When antiperovskite Cr3GaN [Pm-3m] is calculated with PBEsol, the ω_log is 25.6 meV, the defect-free London length λ_L is 58 nm, the intrinsic coherence length ξ_0 is 73 nm, the relative spread of the superconducting gap Δ_k across the Fermi surface is 66 % and the electron–phonon coupling constant times mean square phonon energy is 700 meV².